an optimally tuned hybrid with spin-orbit coupling gives SnBeP2 in P-4m2, No. 115 a computed VBM–CBM gap of 1.17 eV. HSE gives Al2Ga2CuLi3Ge8N16 in Pm, No. 6 a computed VBM–CBM gap of 2.44 eV. HSE predicts that YDy3Se6 in R3, No. 146 (remark: 4f levels left out) has a computed VBM–CBM gap of 2.84 eV. r2SCAN+U predicts that RhFe2BO6 in Pnma, No. 62 has a computed VBM–CBM gap of 1.60 eV. an optimally tuned hybrid with spin-orbit coupling predicts that Th2N2Po in I4/mmm, No. 139 has a computed VBM–CBM gap of 1.37 eV. HSE predicts that Ba3H2Si2O6 in P-3m1, No. 164 has a computed VBM–CBM gap of 5.75 eV. HSE predicts that BeHgS2 in I-42d, No. 122 has a computed VBM–CBM gap of 2.49 eV. HSE predicts that TiVO3(PO4) in P4/n has a computed VBM–CBM gap of 1.96 eV. DD-r2SCANH with spin-orbit coupling predicts that SnCaSr in Pnma, No. 62 has a computed VBM–CBM gap of 0.78 eV. HSE gives Sc4Hf3O12 in P-1 a computed VBM–CBM gap of 6.02 eV. GGA-PBEsol gives Re3TcC2 in Pmn21 a computed VBM–CBM gap of 0.00 eV. r²SCAN predicts that MoAgO3 in F-43m, No. 216 has a computed VBM–CBM gap of 0.00 eV.